HSE06 ΔSCF on r²SCAN+rVV10 geometries gives an N atom (bonded to 2 C and Si, and to Zn of the surface; one of 2 alike) of intact adsorbed SiMe2(NMe2)2 on pristine am-InGaZnO4 surface (coverage 0.86 per nm²) (remark: not checked against measurements; one small patch, and a learned potential made the glass) a N 1s binding energy shift relative to N bonded to 2 C and one Si in gas-phase SiMe2(NMe2)2 of 2.24 eV. r2SCAN gives O interstitial in amorphous In-Zn-O (In:Zn = 5:1) (at a site where it rests at charge 0 as a peroxide ion, with O bonded to In at 2.26 Å, In at 2.33 Å, and O bonded to Zn at 2.06 Å, In at 2.29 Å, In at 2.36 Å) (remark: a learned potential made the glass; not checked against measurements, and a related check on crystals missed; the RPA puts such levels lower in energy; one site in one model) an E_CBM - E(0/2-) of 0.24 eV.